DFT results

Formula	Space group	Case	Functional	Average electron effective mass [mₑ]
In3Se2S	Cm	-	PBEsol+D3(BJ)	0.08
monoclinic Sc3InN4	C2/m	-0.8% (100) biaxial strain	DFT (PBE)	0.49